Calculated properties

Calculations on tetragonal Ag₂HgSnTe₄ (I4̄2m, no. 121) with HSE06 (remark: without spin-orbit coupling) yield a calculated band gap of 0.26 eV.

With r2SCAN+U, we obtain for MgGaCrO4 (P4122) a calculated band gap of 3.47 eV.

Calculations on Al2SbAs (I-42d) with HSE06 yield a calculated band gap of 1.83 eV.

Calculations on rhombohedral HgGa₄As₄S (R3m, no. 160) with HSE06 yield a calculated band gap of 1.03 eV.

With HSE06, we obtain for TiSn8GeO20 (Cmm2) a calculated band gap of 3.05 eV.

Calculations on tetragonal ordered Mg₀.₂₅Zn₀.₇₅Se (I4̄2m, no. 121) with HSE06 yield a calculated band gap of 2.62 eV.

Calculations on CuAu-ordered GaAlAs2 (P-4m2) with G0W0 with spin-orbit coupling yield a calculated band gap of 1.99 eV.

Calculations on monoclinic HfNF (P2₁/c, no. 14) with an optimally tuned hybrid with spin-orbit coupling yield a calculated band gap of 3.99 eV.